DFT results

CrRu2Zn (P4/mmm), neutral O interstitial, 32-atom cell by HSE06 => DOS within ~0.4 eV of E<sub>F</sub> 0.380 states/eV per atom
YPd2Au8, (100) film, about 7 Å thick (on the ordered crystal's own axes), with Ag for the outermost Au by HSE06 (remark: doubtful) => work function Φ 4.52 eV
CGeSi<sub>2</sub> (C2/m, no. 12), (010) surface, 5.3 Å thick by MACE-MPA-0 (machine-learned potential) => surface formation energy 0.76 J m⁻²
O<sub>4</sub>SrW (C2/c, no. 15), substitutional K impurity at the Sr site, 1-in-4 replacement by WC => net spin magnetisation per cell 0.995 μ_B, maximum spin magnetic moment on a single atom 0.083 μ_B
Ag<sub>8</sub>Y (I4/mmm, no. 139), (110) surface, 18.6 Å thick by HSE06 => computed band gap 0.00 eV
MgAu2F8 (P21/c), Bi substituting for Mg, 1 in 4 by TM => computed largest energy gap near the Fermi level 1.236 eV, computed E<sub>gap</sub> (HOMO-LUMO) 0.550 eV
BaPt<sub>2</sub>Zn<sub>4</sub> (P4<sub>2</sub>/mnm, no. 136), (100) surface, 11.8 Å thick by r2SCAN+D3(BJ) => surface formation energy 1.46 J m⁻²
Bi2Sb4SeTe8 (C2/m), sheet, 2 layers by r2SCAN+D3(BJ) => reciprocal of the direction-averaged inverse hole effective mass 0.626 m_0
Al<sub>3</sub>LaMn (Pm-3m, no. 221) by PET-OMat-S (machine-learned potential) => V/N 19.8 Å³ per atom
GeLa<sub>5</sub>Se<sub>4</sub> (I4/m, no. 87) by OFR2 => DOS within ~0.4 eV of E<sub>F</sub> 0.505 states/eV per atom
BiF<sub>6</sub>In (R-3, no. 148) by LDA => electron effective mass 0.62 m_0
Zr4Ru (I4/m), (100) surface, 11.7 Å film by optB88-vdW (remark: doubtful: it includes the strain energy of another functional's geometry) => surface formation energy 2.03 J m⁻²
HfZr3Co4 (Pmmm), neutral Hf vacancy, 32-atom cell, from the pure elements by PET-OMat-S (machine-learned potential) => formation energy E<sub>f</sub> 1.85 eV
AgAl<sub>8</sub>CuRh<sub>2</sub> (P-1, no. 2) by r2SCAN => a 4.669 Å, cell parameter along the b axis 6.296 Å, lattice parameter c 6.932 Å
InAl4As3Sb2 (C2) by PBEsol => reciprocal of the direction-averaged inverse hole effective mass 0.171 m_0, G<sub>Hill</sub> 32.20 GPa, VRH Young's modulus 82.13 GPa, isotropic Poisson ratio (VRH) 0.275, calculated Vickers hardness (empirical relation) 4.862 GPa
α-Zn3P2 (P42/nmc), Ru substituting for Zn (site 3 of 3), 1 in 24 by vdW-DF2 => computed E<sub>gap</sub> (HOMO-LUMO) 0.000 eV